With r²SCAN+rVV10, we obtain for SnVTe4 [C2/m] a Sn 5s partial density of states at the Fermi level per eV per Sn atom of 0.018, a Sn 5p partial density of states at the Fermi level per eV per Sn atom of 0.069, a V 3d partial density of states at the Fermi level per eV per V atom of 0.66, a Te 5s partial density of states at the Fermi level per eV per Te atom of 0.008 and a Te 5p partial density of states at the Fermi level per eV per Te atom of 0.48.